1. In at the Σ5 (001) twist grain boundary in fcc Rh, areal solute density 1/0.72 nm⁻²: RPBE (remark: the same calculation in r2SCAN missed its lab check) segregation energy from a substitutional site in bulk Rh (negative if bound) (most stable site) -0.64 eV